* VGeSb(100) surface in P4/nmm, No. 129, 9.0 Å thick film: HSE06 (remark: doubtful) work function 4.3 eV
* InGeTe3 in P21/m, (010) surface, 6.4 Å film: r²SCAN+D3(BJ)+SOC work function 5.3 eV
* Ir$_2$Si(100) surface in Pnma, No. 62, 7.9 Å thick film: r²SCAN+SOC work function 5.0 eV
* NiTeS$_2$(11-20) surface in R-3m, No. 166, 6.8 Å thick film: PBEsol work function 5.2 eV
* TaPt(110) surface in P4/nmm, No. 129, 9.4 Å thick film: r²SCAN+D3(BJ) work function 4.7 eV
* RuCo2GeSi2 in P4mm, (110) surface, 6.1 Å film: r2SCAN (remark: doubtful) work function 4.8 eV
* ZrTa2Fe3 in P4/mmm, (110) surface, 8.6 Å film: r2SCAN work function 4.3 eV
* MnCoGe(10-10) surface in P6$_3$/mmc, No. 194, 13.9 Å thick film: HISS (remark: doubtful) work function 4.8 eV